DFT results

crystal	system	method	remark	quadrupole coupling C_Q of ⁷¹Ga [MHz]
amorphous InGaZnO_x (In/Ga/Zn molar ratio 1/3/2)	Ga atom (bonded to 4 O; 3.35 Å from the defect) (the lower in coupling of 2 such) at interstitial H (charge -1; as H on metal; nearest metals Ga at 1.8 Å, In at 1.9 Å, Ga at 3.1 Å, Ga at 3.3 Å and Ga at 3.3 Å)	LAK on r2SCAN geometries	such values missed their lab check; a learned potential made the glass; usually not the lowest form at this charge; includes a lasting rearrangement of the glass	-15.6
amorphous InGaO_x (In/Ga = 1/2)	Ga atom (bonded to 5 O at 1.84 to 2.19 Å), defect-free quenched configuration #7	r2SCAN with semicore states	such values missed their lab check; a learned potential made the glass	39.3